Calculated properties

With r²SCAN+rVV10, we obtain for K2SbAsF10 in P-1 a formation energy per atom of -2.70 eV per atom.
Calculations on NdAlO3 in #74 with r²SCAN yield a formation energy per atom of -3.58 eV per atom. Experimentally, NdAlO3 (perovskite, R-3c) has a formation enthalpy of -1794.1 kJ/mol, or -3.7189 eV/atom (298 K).
With HSE06, we obtain for ordered ReSe1.5S0.5 in #2 a formation energy per atom of -0.56 eV per atom.
With r²SCAN, we obtain for CoPd2 in #129 a formation energy per atom of 0.00 eV per atom.
With r²SCAN+rVV10, we obtain for Ti13Se8S18 in P-3m1 a formation energy per atom of -1.45 eV per atom.
With r²SCAN+U, we obtain for Mg8Ni15PtO24 in #35 a formation energy per atom of -1.76 eV per atom.
With r²SCAN, we obtain for Co5ZnGa4 in #123 a formation energy per atom of -0.14 eV per atom.
With LDA, we obtain for Zn23BeS23 in #1 a formation energy per atom of -0.80 eV per atom.
Calculations on CsTa3S6 in #193 with r²SCAN yield a formation energy per atom of -1.40 eV per atom.
Calculations on Ag2CdSiS4 in #4 with r²SCAN yield a formation energy per atom of -0.57 eV per atom.
Calculations on ZnAl2GeAs4 in #36 with r²SCAN yield a formation energy per atom of -0.40 eV per atom.
Calculations on orthorhombic FeTe2 with r²SCAN yield a formation energy per atom of -0.07 eV per atom. Experimentally, it has a formation enthalpy of -17.2 kcal/mol, or -0.249 eV/atom (298 K).
With r²SCAN, we obtain for Sc2ZrN3 in #164 a formation energy per atom of -2.13 eV per atom.
Calculations on LiBC7 in #47 with r²SCAN yield a formation energy per atom of -0.10 eV per atom.
Calculations on Hf4InN in #10 with r²SCAN yield a formation energy per atom of -0.74 eV per atom.
With HSE06, we obtain for AgAlHfSe4 in #91 a formation energy per atom of -1.02 eV per atom.